Calculated properties

With PBEsol, we obtain for a neutral gallium antisite on the silicon site in Fe3GaSi2 (space group P6/mmm) (vs. pure elements, 36 atoms/cell) a formation energy E_f of 0.72 eV.
Calculations on a neutral tellurium antisite on the cadmium site in CdIn2SeTe3 (space group P1) (vs. pure elements, 35 atoms/cell) with PET-OMat-S (machine-learned potential) yield a formation energy E_f of 2.03 eV.